Simulation summary

[DFT-HSE06] Ni2ZrSi2 (I4/mmm, tetragonal): D(E) averaged from about 0.4 eV below to about 0.4 eV above E_F = 0.392 states/eV per atom
[PET-OMat-S+D3(BJ) (machine-learned potential)] Mo3S3Se2Te (P3m1, trigonal), Te-site P, on 1 of 4 sublattice sites: substitution energy E_sub = -0.21 eV
[DFT-HSE06] YCaAsS (R3m, rhombohedral): cell volume per atom = 24.2 Å3/atom
[DFT-HSE06] SnInAu4Sb2 (I4/mmm, tetragonal), Au-site Cd (next to 2 In, 2 Sb and 2 Sn), on 1 of 16 sublattice sites: D(E) averaged from about 0.4 eV below to about 0.4 eV above E_F = 0.400 states/eV per atom
[DFT-r2SCAN] TiTe4, (110) film, about 14 Å thick, with Se for the outermost Te: electron work function = 4.72 eV
[DFT-r2SCAN] AlGeTe3 (P-31m, trigonal), isolated sheet, layer count 1: harmonic average of the effective mass of holes over crystal directions = 0.230 m_e
[optB86b-vdW] AlGa4InP6 (Pmm2, orthorhombic), neutral Al-on-Ga antisite defect (site 4 of 4), 24 atoms/cell: calculated largest spacing between adjacent energy levels near the Fermi level = 1.470 eV, calculated HOMO-LUMO energy gap ΔE_HL = 1.470 eV
[DFT-PBEsol] B2 AlNi, Al-site Pt, on 1 of 16 sublattice sites: D(E) averaged from about 0.4 eV below to about 0.4 eV above E_F = 0.447 states/eV per atom
[DFT-HSE06] (11-20)-oriented Hf2MgC surface (R3m, rhombohedral), 8.1 Å thin film: electron work function = 3.39 eV
[DFT-r2SCAN] WLiFrO4 (I-4, tetragonal), Li-site Ni, on 1 of 4 sublattice sites: a = 6.049 Å, lattice parameter c = 8.174 Å, doped-site bond distance d_avg, averaged over the 4 nearest neighbours = 1.945 Å, change in cell volume per atom = -0.190 %
[DFT-PBEsol] Ag3Zr2 (P4/nmm, tetragonal): lowest optical-branch frequency at the BZ center (negative for an imaginary mode) = 56.40 cm-1
[MS1] (0 1 0)-oriented Al7Co2Fe2 surface (C2/m, monoclinic), 3.7 Å thin film (remark: doubtful: it includes the strain energy of another functional's geometry): surface formation energy = 2.16 J m⁻²
[DFT-HSE06] (0 1 0)-oriented Sb2Se3 surface (P21/m, monoclinic), 8.0 Å thin film: surface formation energy = 0.07 J m⁻²
[PBEsol+DMFT] FeCo5, (010) film, about 10 Å thick, with Pt for the outermost Co: largest screened d-shell local moment in the paramagnetic phase = 2.310 μB, largest instantaneous d-shell magnetic moment = 2.626 μB
[DFT-PBEsol] Ag6Zn5Li3 (Amm2, orthorhombic) (remark: doubtful: it relaxed to a cell whose proportions differ from the given one's by over 8%): formation energy per atom = -0.14 eV/atom
[DFT-PBEsol] ordered Mg0.25Zn0.75WO4 (C2, monoclinic) (remark: doubtful): harmonic average of the effective mass of holes over crystal directions = 2.152 m_e